Simulation summary

At the HSE06 hybrid DFT level, Cs6TaNbPo8 (space group #215) (remark: doubtful: it includes the strain energy of another functional's geometry) shows a ΔH_mix relative to Cs3TaPo4 (I-43m) and Cs3NbPo4 (I-43m) of -0.009 meV per atom.